| Crystal | Symmetry | System | Theory | Result | lab value |
|---|---|---|---|---|---|
| zinc-blende GeC | F-43m | - | LDA (VWN) | calculated band gap 1.60 eV | - |
| MnI2 | C2/m | +1.2% uniaxial strain along [010] | rev-vdW-DF2 | hole eff. mass (directional harmonic avg.) 0.679 mₑ; largest atomic spin magnetic moment 4.299 μB; E_strained − E_unstrained 0.604 meV atom⁻¹; applied uniaxial stress (σ > 0 for tension) 0.502 GPa | unstrained MnI2 (trigonal, P-3m1): ordered moment 4.6 μB (for Mn, 1.3 K) |